Calculated properties

DFT-LDA predicts that hexagonal AgAl3 (space group #194) has a N(E) within ~0.2 eV of E_F of 0.426 states/eV per atom.
HSE predicts that orthorhombic palladium monosilicide (P = 4.5 GPa) has a N(E) within ~0.2 eV of E_F of 0.188 states/eV per atom.
rSCAN gives tetragonal SrCaPt4Sb4 (space group #99) a N(E) within ~0.2 eV of E_F of 0.482 states/eV per atom.
OFR2 predicts that PtCuPTe2 (space group Cmc21) (-1% biaxial strain in the (100) plane) has a N(E) within ~0.2 eV of E_F of 0.214 states/eV per atom.
WC gives cubic Nb3Ir (space group #223) a N(E) within ~0.2 eV of E_F of 0.661 states/eV per atom.
GGA-PBEsol gives orthorhombic Ni3Cu3Ga2 (space group #47) (biaxially strained by +3% in the (010) plane, cell otherwise fixed) a N(E) within ~0.2 eV of E_F of 0.349 states/eV per atom, an energy difference ΔE with respect to the unstrained lattice of 22.97 meV per atom and an avg. in-plane stress (+ = tension) of 10.00 GPa.
r²SCAN predicts that tetragonal Ru8Ga (space group #139) (using the Cu8Ga cell parameters) has a N(E) within ~0.2 eV of E_F of 0.669 states/eV per atom, an isotropic shear modulus μ (Hill approximation) of 254.5 GPa, a Hill Young's modulus E_H of 664.9 GPa, a C11 of 965.4 GPa, a C12 of 328.7 GPa and a C13 of 437.6 GPa.
HSE gives tetragonal CdPt2Al (space group #123) (using the MgPt2Al cell parameters) a N(E) within ~0.2 eV of E_F of 0.254 states/eV per atom and an average band velocity magnitude at E_F of 8.914 10⁵ m/s.
GGA-PBEsol gives tetragonal Ru5Pt4 (space group #139) (ε_[110] = +3%, uniaxial) a N(E) within ~0.2 eV of E_F of 0.883 states/eV per atom, an energy difference ΔE with respect to the unstrained lattice of 14.30 meV per atom and a uniaxial stress σ (positive in tension) of 10.84 GPa.
LAK gives ikunolite (Bi4S3) (space group #166) (remark: doubtful: it relaxed to a cell whose proportions differ from the given one's by over 8%) a N(E) within ~0.2 eV of E_F of 0.137 states/eV per atom.
GGA-PBEsol gives Cu7AuIn (space group Imm2) a N(E) within ~0.2 eV of E_F of 0.301 states/eV per atom.
r²SCAN predicts that orthorhombic NbV2Si6 (space group #21) has a N(E) within ~0.2 eV of E_F of 0.466 states/eV per atom.
r²SCAN gives hexagonal Y3PdNiCuSi3 (space group #174) (-2.4% equibiaxial strain in (0001)) a N(E) within ~0.2 eV of E_F of 0.339 states/eV per atom, an energy difference ΔE with respect to the unstrained lattice of 10.15 meV per atom and an avg. in-plane stress (+ = tension) of -4.028 GPa.
optB86b-vdW predicts that rhombohedral Na2CuSnCl6 (space group #146) has a N(E) within ~0.2 eV of E_F of 0.190 states/eV per atom.
GGA-PBEsol predicts that orthorhombic VPdCoNi (space group #47) has a N(E) within ~0.2 eV of E_F of 0.917 states/eV per atom, an average band velocity magnitude at E_F of 1.801 10⁵ m/s, an isotropic shear modulus μ (Hill approximation) of 123.5 GPa, a Hill Young's modulus E_H of 317.1 GPa, a Poisson's ratio (Voigt–Reuss–Hill average) of 0.283 and an aggregate compressional wave velocity V_P of 6.495 km s⁻¹.
GGA-PBEsol gives tetragonal Pt5ZnP (space group #123) (P = 2.5 GPa) a N(E) within ~0.2 eV of E_F of 0.446 states/eV per atom.